[PBEsol on r2SCAN+rVV10 geometries] unsupported 6-cation-layer ZrO₂ (1̄11) slab cleaved from the monoclinic P21/c phase, Y-doped in the first subsurface cation layer, 2 Y on Zr sites and 1 oxygen vacancy per 44 Å², unpassivated (remark: not checked against measurements; includes a move of the O vacancy to the surface): E_sol (from bixbyite Y₂O₃, releasing m-ZrO₂) = 0.155 eV per Y, doping-induced shift of the dopant-side vacuum level relative to the far-side vacuum level = -0.38 eV
[optB86b-vdW on r2SCAN geometries] niobium(III) nitride (NbN) in P6̄m2, Au diffusion via vacancies, N-substitutional, in a pair with V_N, rich limits at Δμ_i = 0 or zero vacancy formation energy, whichever is reached first, without other compounds (remark: the same calculation in r2SCAN missed its lab check; diffusion in real samples may be far faster): diffusion activation energy at the equilibrium vacancy concentration under Nb-rich conditions = 4.35 eV, diffusion activation energy at the equilibrium vacancy concentration under N-rich conditions = 7.03 eV